Calculated properties

Formula & System & Functional & Remark & +1/0 trap level above the valence band edge of amorphous ZrO$_2$ [eV] \\
\hline
an O vacancy with added 2 H near the interface of amorphous ZrO2 on amorphous Al2O3 & 0.1 Å into the amorphous Al2O3 from interface 1 & r2SCAN meta-GGA & one site in one model; a metastable level in HSE06; the same calculation in HSE06 missed its lab check & 1.90 \\